Computed values

## orthorhombic IrPd2PtCu4As [Amm2, No. 38]
r2SCAN, intrinsic part, bands filled at 300 K results
spin Hall conductivity in r2SCAN: 490 ħ/e S/cm
spin Hall conductivity in r2SCAN with the spin along its own flow: 234 ħ/e S/cm

## rhombohedral BaPt2Au [R-3m, No. 166]
r2SCAN, intrinsic part, bands filled at 300 K results
spin Hall conductivity in r2SCAN: 351 ħ/e S/cm
spin Hall conductivity in r2SCAN with the spin along its own flow: 445 ħ/e S/cm

## trigonal Cu7Ni2Te12 [P-31m, No. 162]
r2SCAN, intrinsic part, bands filled at 300 K results
spin Hall conductivity in r2SCAN: 818 ħ/e S/cm
spin Hall conductivity in r2SCAN with the spin along its own flow: 302 ħ/e S/cm

## Ir2WO6 [P42/mnm]
r2SCAN, intrinsic part, bands filled at 300 K results
spin Hall conductivity in r2SCAN: -16 ħ/e S/cm
spin Hall conductivity in r2SCAN with the spin along its own flow: 1 ħ/e S/cm

## monoclinic Ag4Pd4Au2Po4Te7 [C2/m, No. 12]
r2SCAN, intrinsic part, bands filled at 300 K results
spin Hall conductivity in r2SCAN: 837 ħ/e S/cm
spin Hall conductivity in r2SCAN with the spin along its own flow: 327 ħ/e S/cm

## TiTa10Nb3C7 [P3m1]
r2SCAN, intrinsic part, bands filled at 300 K results
spin Hall conductivity in r2SCAN: -1173 ħ/e S/cm

## monoclinic Hf3Ta7C6 [Pm, No. 6]
r2SCAN, intrinsic part, bands filled at 300 K results
spin Hall conductivity in r2SCAN: -1182 ħ/e S/cm
spin Hall conductivity in r2SCAN with the spin along its own flow: 129 ħ/e S/cm

## tetragonal Ta8O [I4/mmm, No. 139]
r2SCAN, intrinsic part, bands filled at 300 K results
spin Hall conductivity in r2SCAN: -520 ħ/e S/cm
spin Hall conductivity in r2SCAN with the spin along its own flow: 20 ħ/e S/cm

## rhombohedral MgBi2 [R-3m, No. 166]
r2SCAN, intrinsic part, bands filled at 300 K results
spin Hall conductivity in r2SCAN: 136 ħ/e S/cm
spin Hall conductivity in r2SCAN with the spin along its own flow: 288 ħ/e S/cm

## tetragonal BiTa2O6 [P4/mmm, No. 123]
r2SCAN, intrinsic part, bands filled at 300 K results
spin Hall conductivity in r2SCAN: 67 ħ/e S/cm
spin Hall conductivity in r2SCAN with the spin along its own flow: 13 ħ/e S/cm

## orthorhombic Pd7AuGe [Imm2, No. 44]
r2SCAN, intrinsic part, bands filled at 300 K results
spin Hall conductivity in r2SCAN: 637 ħ/e S/cm
spin Hall conductivity in r2SCAN with the spin along its own flow: 349 ħ/e S/cm

## orthorhombic WRh2 [Cmcm, No. 63]
r2SCAN, intrinsic part, bands filled at 300 K results
spin Hall conductivity in r2SCAN: -90 ħ/e S/cm
spin Hall conductivity in r2SCAN with the spin along its own flow: 450 ħ/e S/cm